Q: What does r2SCAN+rVV10 give for N2 adsorbed on bare β-Si3N4(0001) (coverage 0.67 per nm², intact) (remark: the surface is metastable, as it has a lower form)?
A: The shortest adsorbate–surface N–Si distance is 2.00 Å and the largest adsorption-induced change in N-N bond length is 0.001 Å.

Q: What does rev-vdW-DF2 give for Me-amd adsorbed on Si-terminated NiSi2(111) precovered with 15.6 Si per nm² (1.15 nm² cell, Me-amd: N,N'-dimethylacetamidinate) (remark: the surface itself rearranges; the layer rearranges into a lower form than its reference)?
A: The shortest N-Si distance (adsorbate N, surface Si) is 1.82 Å, the d<sub>max</sub>(C-N) within the adsorbate is 1.47 Å and the d_C–C of the adsorbed species is 1.50 Å.